Computed values

At the r2SCAN level, Pt3In in P63/mmc, No. 194 shows a density of electronic states at εF of 0.83 per eV per atom.
At the r2SCAN level, Au6Zn8In in R-3, No. 148 shows a main component Vzz of the EFG tensor at In of 17.6 ×10²¹ V/m², an In quadrupolar asymmetry parameter ηQ of 0.00, a magnitude of e²qQ/h at the In site of 328 MHz and a highest-frequency In NQR line of 54.6 MHz.
At the r2SCAN level, Pa2CHTe2 in Ibam, No. 72 shows a saturation magnetization of 0.093 T and a spin polarization at the Fermi level of 94 %.
According to r²SCAN+U+rVV10, LiCr3Cl8 in R-3m, No. 166 has a density of electronic states at εF of 0.76 per eV per atom.
At the r2SCAN level, BaSr2O3 in Immm, No. 71 shows a bandgap pressure coefficient αP of -22.0 meV/GPa, a theoretical volume deformation potential of the band gap aV of 1.89 eV, a theoretical dE_g^dir/d ln V of 2.31 eV and a bulk modulus of elasticity of 85.9 GPa.
At the r²SCAN+rVV10 level, CsTl2Bi in Pmmn shows an imaginary part of the dielectric constant due to interband transitions at 0.5 eV of 11, an imaginary part of the dielectric constant due to interband transitions at 0.75 eV of 6.6, an imaginary part of the dielectric constant due to interband transitions at 1 eV of 18, an imaginary part of the dielectric constant due to interband transitions at 1.25 eV of 21, an imaginary part of the dielectric constant due to interband transitions at 1.5 eV of 22 and an imaginary part of the dielectric constant due to interband transitions at 2 eV of 16.
According to r²SCAN+rVV10, (NH4)2S5 in P21/c has a number of 2p electrons per nitrogen atom in filled states of 4.2, a VBM-referenced center of mass of the occupied N 2p partial DOS of -9.14 eV, a number of 1s electrons per hydrogen atom in filled states of 0.5, a VBM-referenced center of mass of the occupied H 1s partial DOS of -9.16 eV, a number of 3p electrons per sulfur atom in filled states of 4.2 and a VBM-referenced center of mass of the occupied S 3p partial DOS of -3.06 eV.
According to r2SCAN, Ca2SiS4 in Fddd has a main component Vzz of the EFG tensor at S of 10.5 ×10²¹ V/m², a S quadrupolar asymmetry parameter ηQ of 0.32, a magnitude of e²qQ/h at the S site of 17.6 MHz and a highest-frequency S NQR line of 8.96 MHz.